compound, space group, case, theory, result
InBiO2(10-10) surface, R-3m, 8.7 Å thick, HSE, electronic DOS in a window of about ±0.2 eV centered on the Fermi energy 0.155 states/eV per atom
Cu2ZnBr4, P-42m, -, BLYP, cell volume per atom 27.4 Å³/atom
BaAgGa3, I4mm, "(100) surface, 6.7 Å film", LDA, WF 3.16 eV
CoPtZn2, P4/mmm, "Al replacing Zn, 1 in every 16 substituted", r²SCAN, electronic DOS in a window of about ±0.4 eV centered on the Fermi energy 0.291 states/eV per atom; spin polarization ratio near the Fermi energy -9.90 %; net spin magnetisation per cell 11.71 μB; maximum site-projected spin moment 1.679 μB